DFT results

Q: What does rev-vdW-DF2 give for cyclo-CCH₂CH₂CCHCH₂CH₂CH adsorbed on Ir(211)?
A: The shortest adsorbate-to-substrate C–Ir bond distance is 2.06 Å and the length of the longest C-C bond within the adsorbed species is 1.55 Å.